PBEsol ΔSCF on r2SCAN+rVV10 geometries run on AlN(0001) with 75% NH2 and 25% NH3 on the top-layer Al sites, surface Al atom (bonded to 3 N, and to F of the adsorbate; 1.9 Å below the adsorbate-free surface's top heavy atom) beside reacted XeF2 (split into Xe (with no bond to the surface), F (with no bond to the surface) and F (on Al)), areal coverage of 1.00 per square nanometer (remark: its lab check passed, but had no case like this; the slab has an unscreened polarization field; the slab's own field lowers the top's lines by roughly 0.55 eV against the substrate's; its calibration, in a metal, may not carry over; other products may be lower) finished: Al 2p3/2 binding energy (referenced to the vacuum level of the adsorbate-free surface, calibrated to one measured line) = 77.20 eV
optB88-vdW//r2SCAN+rVV10 run on amorphous Si3N4 with 4.3 NH2 and 4.3 NH per nm², reaction [C2H3O2]* + Mo(CO)6 → [C2H3O2]Mo(CO)5* + CO at a full inhibitor layer of acetic acid (bound by AcOH + NH2* → C2H3O2* + NH3; 4.3 per nm²), 1.16 nm² cell (remark: not checked against measurements; its edge-sharing tetrahedra may be unusually reactive; one patch of a glass that a learned potential made; the slab has a lower form) finished: transition-state energy relative to the separated reactants = 0.55 eV, activation energy from the adsorbed state = 1.32 eV, energy change of reaction from isolated reactants to adsorbed products = 0.27 eV, reaction energy between isolated reactants and isolated products = 0.05 eV
PBE0-D3(BJ)//ωB97X-D3(BJ) run on dissociative ionization of gaseous Cd(OH) to Cd + OH⁺ + 2 e⁻ by electron impact (remark: not checked against measurements) finished: thermochemical reaction threshold ΔE(0 K) = 14.31 eV
PBE0-D3(BJ) run on gaseous Ti(NMe2)3(OtBu) finished: Ti-N bond distance, center to ligand = 1.894 Å, Ti-O bond distance, center to ligand = 1.802 Å, IAO charge on the central Ti = 1.35 e, QTAIM charge on the central Ti = 2.16 e
transition-state theory on HSE06-D3(BJ)//r2SCAN+rVV10 run on non-crystalline SiO2 with 4.1 surface OH groups per square nanometer, reaction O-H* + Hf(OiPr)4 → O-Hf(OiPr)3* + iPrOH (Hf(OiPr)4 = tetraisopropoxohafnium) at a full inhibitor layer of bis(dimethylamino)dimethylsilane (bound by SiMe2(NMe2)2 + H* → SiC4H12N* + C2H7N; 2.1 per nm²), less one molecule per cell,, 1.45 nm² surface unit cell, gas-phase pressure of 10 Pa (remark: not checked against measurements; an unconfirmed saddle; crowded by its periodic images; one patch of a glass that a learned potential made; the reference layer relaxed to a lower form; the separated products may be too high; the slab has a lower form; with estimated vibrations) finished: log10 of the site-normalized net reaction rate in s⁻¹ at 150 °C, with competing channels neglected = 4.1, log10 of the site-normalized net reaction rate in s⁻¹ at 250 °C, with competing channels neglected = 4.0, log10 of the site-normalized net reaction rate in s⁻¹ at 350 °C, with competing channels neglected = 3.4
unimolecular rate theory on r2SCAN-D4//PBE0-D3(BJ) run on gaseous Mo(PF3)6, 10 Pa in N2 diluent (100 Pa) (remark: the same calculation in ωB97M-V missed its lab check on main-group rates) finished: log10 of the upper-bound overall first-order rate of one-step unimolecular decomposition in s⁻¹ at 100 °C = -4.7, log10 of the upper-bound overall first-order rate of one-step unimolecular decomposition in s⁻¹ at 200 °C = 0.7, log10 of the upper-bound overall first-order rate of one-step unimolecular decomposition in s⁻¹ at 300 °C = 4.3, log10 of the upper-bound overall first-order rate of one-step unimolecular decomposition in s⁻¹ at 400 °C = 6.5, lower bound on the temperature at which the total one-step unimolecular decomposition rate reaches 0.01 s⁻¹ = 145 °C
DFT (r2SCAN) run on Y-substituted polar orthorhombic ZrO2 with Y on 6.25% of cation sites and 1.56% of the O sites vacant to compensate it, (001) film, -2% biaxial strain, Zr30Y2O63 SQS cell, single domain, axis 1 = long axis, axis 3 ∥ P (fluorite reference) (remark: not checked against measurements; functionals disagree widely) finished: 33 component of the piezoelectric stress tensor e = -0.68 C m⁻²
r2SCAN-D4//ωB97X-D3(BJ) run on product complex of the gas-phase protolysis Pt(MeCp)(CH3)3 + CH3OH → Pt(CH3O)(CH3)3 + MeCpH, singlet; MeCpH: 1-methylcyclopentadiene (remark: not checked against measurements) finished: enthalpy minus the summed enthalpies of the isolated reactants, all at 298 K = 47.2 kJ mol⁻¹
DD-r2SCAN run on hexagonal gallium nitride, Mo_{i}, total magnetic moment 2 μB for q = +4 and 3 μB for q = +3, metastable configuration at q = +4 (remark: such barriers missed their lab check, and real ones can be far lower) finished: E_b (Marcus), electron capture, q = +4 = 1.72 eV, classical h⁺ capture barrier (CCD curve crossing, q_initial = +3) = 0.03 eV, ΔE_b for h⁺ capture (Marcus), initial charge state +3 = 0.04 eV
harmonic transition-state theory on optB88-vdW//rev-vdW-DF2 run on H-transfer step NH3(ad) + hfac(ad) → NH2(ad) + hfacH(ad) on the (111) facet of Cu, Hhfac: hexafluoroacetylacetone (enol), hfac: hexafluoroacetylacetonate (remark: the same calculation in rev-vdW-DF2 missed its lab check on barriers) finished: lg(k_rev/s⁻¹) at 300 °C, site-normalised, unit coverages = 12.0
hybrid DFT (HSE06) run on monoclinic HfO2 (P21/c), P on O's site, charge 0, spin 1/2, on the O site with 3 Hf at a mean 2.08 Å, about C1 symmetry, nucleus: O with 4 Hf at 2.16 to 2.24 Å, 2.76 Å from the atom with the most spin (remark: this charge is never the stable one) finished: p contribution to the site's PAW-sphere spin magnetisation = 0.051 electrons
r2SCAN+rVV10 run on Al-substituted polar orthorhombic ZrO2 with Al on 6.25% of cation sites and 1.56% of the O sites vacant to compensate it, ε = +2% (biaxial), (111) film, Zr30Al2O63 SQS supercell, uniform P reversal, oxygen moving across the cation planes via a Pbcm structure (remark: not checked against measurements; the polar phase is strongly distorted) finished: polarization switching barrier = 154.0 meV per formula unit, energy of the switched state referenced to the as-built state, dopants staying on the same sites = 13.7 meV per formula unit, spontaneous polarisation along c, taken as half the switched charge = 80.4 μC/cm2, out-of-plane component of the spontaneous polarization (P_s) = 45.7 μC/cm2
DFT-PBEsol run on oxygen-deficient ferroelectric o-phase Hf0.5Zr0.5O2 (Pca2_1), uncompensated, O-site vacancy fraction 6.25%, no applied stress, random alloy modelled by one Hf16Zr16O60 SQS, single-domain, axis convention: 1 the longest axis, 3 parallel to P on the fluorite-referenced branch (remark: not checked against measurements) finished: elastic modulus C44 = 85 GPa, elastic modulus C55 = 89 GPa, elastic modulus C66 = 127 GPa
DFT-PBEsol run on 5-atom Sn cluster on clean beta-phase Mo2N(001), adsorption only, no surface reaction (remark: the same calculation in r2SCAN+rVV10 missed its lab check) finished: energy of the heaped or upright form less the flat-lying form = 0.92 eV
RPBE//rev-vdW-DF2 run on CHCHC* → CHC* + CH* on Co/Si-terminated CoSi(100) with 16.2 Si/nm² preadsorbed, simulation cell of 1.17 nm² in the surface plane (remark: not checked against measurements; the surface itself rearranges; the layer rearranges into a lower form than its reference; the layer is metastable) finished: Δ_rE for separately adsorbed species = -0.57 eV
PBEsol at r2SCAN's lattice run on monoclinic ZrO2 (P21/c), C on O's site next to Ti on Zr's site, charge -2, at a 4-fold site of O, C1 symmetry (remark: the structure may be metastable in r2SCAN) finished: d(C–Ti) at the defect = 1.891 Å